When In5 Li2 (P4/mmm) is calculated with r²SCAN, the formation energy is -0.19 eV atom⁻¹.
In experiments on Se1 Sn1 (orthorhombic, Pnma), the smallest direct gap is 1.2 eV (300 K). When Se1 Sn1 (C2/m) is calculated with HSE, the computed direct band gap is 1.36 eV.
When Pb6Sn (R-3m) is calculated with r2SCAN+rVV10, the mass per unit volume is 10.77 g/cm3, the signed distance to the hull of all other phases (positive above) is 26 meV per atom, the atomization energy per atom is 3.13 eV atom⁻¹ and the density of states at the Fermi level is 0.46 per eV per atom.
We ran r2SCAN+rVV10 on Cl20 In4 Li6 Mg5 (C2/m) (no spin) and found that its computed direct band gap is 3.68 eV.
When Bi1 O4 Pa1 (I4_1/amd) is calculated with GGA-PBEsol, the volume per atom is 13.5 Å^3/atom.
We ran r²SCAN on Hf1 Pd1 Si1 (Pnma) and found that its mass per unit volume is 10.81 g/cm3, its signed distance to the hull of all other phases (positive above) is -82 meV per atom, its atomization energy per atom is 6.02 eV atom⁻¹ and its density of states at the Fermi level is 0.06 per eV per atom.
We ran r2SCAN+rVV10 on Ba3CaP2Br2 (Cm) and found that its computed E_gap is 1.49 eV.
When Cd1 O1 Sc3 (Pm-3m) is calculated with r²SCAN, the formation energy is -1.52 eV atom⁻¹.
In experiments on Cl1 Tl1 (CsCl structure, Pm-3m), the smallest direct gap is 3.41 eV (4.2 K, X6+ to X6-). When Cl1 Tl1 (Cmmm) is calculated with r²SCAN, the smallest direct gap of the r2SCAN band structure underlying the model is 2.53 eV.
We ran r²SCAN on half-Heusler ZrCoBi (remark: without LO-TO splitting) and found that its top zone-centre optical mode is 218 1/cm.
When Ag1 Cd1 I6 Sc1 (P312) is calculated with evGW0 from PBE, the minimum direct band gap (evGW0) is 2.96 eV.
We ran r²SCAN on LaCo6Ni6B6 (R-3m) and found that its mass per unit volume is 7.97 g/cm3, its signed distance to the hull of all other phases (positive above) is 6 meV per atom, its atomization energy per atom is 5.44 eV atom⁻¹ and its density of states at the Fermi level is 0.57 per eV per atom.